PBEsol+SOC predicts that NbW4Mo (C2/m, #12) has a density of states within about 0.2 eV of the Fermi level of 0.411 states/eV per atom.
SevenNet-l3i5 (machine-learned potential) predicts that WCrSi4C6 (P3m1, #156) ((0001) biaxial strain, ε = +2.4%) has a volume of 11.3 Å³ per atom.